DFT results

Q: What does r2SCAN+rVV10 give for cubic Ag1 In1 Li2 (F-43m, cubic)?
A: The density of electronic states g(E) within roughly 0.2 eV on either side of the Fermi level is 0.305 states/eV per atom and the average Fermi velocity is 10.91 10⁵ m/s.

Task: estimate the HSE06 result for monoclinic Al5 Ru3 (P2/m, monoclinic) (remark: without LO-TO splitting).
Answer: ω_max(Γ) 406 cm^-1

Q: What does TM give for L12 MnNi3 (Pm-3m, cubic) (-2% strain applied along the [001] axis)?
A: The density of electronic states g(E) within roughly 0.2 eV on either side of the Fermi level is 0.761 states/eV per atom, the average Fermi velocity is 3.226 10⁵ m/s, the spin polarization P close to the Fermi level is 9.28 %, the highest spin moment of any atom is 3.287 μ_B, the E_strain is 2.200 meV/atom and the σ_uniaxial (tensile > 0) is -3.069 GPa.
Measurements on unstrained MnNi3 (Cu3Au type, ordered, Pm-3m) find an ordered moment of 3.18 μB (for Mn, 298 K, neutron diffraction).

Q: What does r²SCAN give for rhombohedral Ge2 Pb1 Si7 (R3m, rhombohedral)?
A: The volume is 22.3 A^3/atom.

Task: estimate the SevenNet-0 (machine-learned potential) result for magnetite (Fe3O4) ([001] axis strained by +3%, remaining dimensions unchanged) (remark: without LO-TO splitting).
Answer: ω_max(Γ) 533 cm^-1
Measurements on unstrained Fe3O4 (inverse spinel, Fd-3m) find a highest zone-centre phonon of 664.9 cm⁻¹ (A1g Raman mode, Raman spectroscopy).

Task: estimate the PBEsol+D3(BJ) result for rhombohedral Au1 Sr1 (R-3m, rhombohedral) (remark: doubtful: it relaxed to a cell whose proportions differ from the given one's by over 8%).
Answer: density of electronic states g(E) within roughly 0.2 eV on either side of the Fermi level 0.541 states/eV per atom and average Fermi velocity 5.448 10⁵ m/s

Q: What does vdW-DF3-opt2 give for full-Heusler TiPd2Sn?
A: The volume is 16.5 A^3/atom.

Task: estimate the HSE06 result for Zn2Sn2As3Sb (C2) (-2.4% biaxial strain in the (001) plane).
Answer: calculated direct band gap 0.545 eV, E_strain 10.72 meV/atom and half-trace of the in-plane stress tensor (compression negative) -2.664 GPa

Q: What does HISS+SOC give for InGaTe (P3m1) (+2% uniaxial strain along [0001], other dimensions held)?
A: The density of electronic states g(E) within roughly 0.2 eV on either side of the Fermi level is 0.239 states/eV per atom, the average Fermi velocity is 8.360 10⁵ m/s, the E_strain is 1.415 meV/atom and the σ_uniaxial (tensile > 0) is 0.794 GPa.

Q: What does N12 give for monoclinic Ag2 Ga2 S1 Se3 (C2, monoclinic) ((001)-plane biaxial strain: +1.6%)?
A: The lowest ω_opt(Γ) (< 0 if imaginary) is 26.61 cm^-1.

Q: What does PBEsol give for Zn5NiO6 (C2/m) (+4.5% shear strain between [100] and [010]) (remark: without LO-TO splitting)?
A: The ω_max(Γ) is 501 cm^-1.

Task: estimate the PBEsol result for BaAu (P63/mmc).
Answer: lowest ω_opt(Γ) (< 0 if imaginary) 49.30 cm^-1 and c-axis electron-phonon resistivity at room temperature 14.53 μΩ·cm

Task: estimate the TASK result for triclinic S1 Se4 Sn2 Te3 Ti2 (P1, triclinic).
Answer: reciprocal of the direction-averaged inverse hole effective mass 0.733 m_0

Q: What does SevenNet-l3i5+D3(BJ) (machine-learned potential) give for trigonal As1 Ga1 Se1 Si1 (P3m1, trigonal)?
A: The formation energy per atom is -0.28 eV per atom.

Task: estimate the HSE06 result for tetragonal Ag2 Rh3 Zn1 (P4/mmm, tetragonal) (remark: doubtful).
Answer: compression modulus 146 GPa

Task: estimate the PBEsol result for monoclinic As2 Sn2 Te5 (Cm, monoclinic).
Answer: formation energy per atom -0.08 eV per atom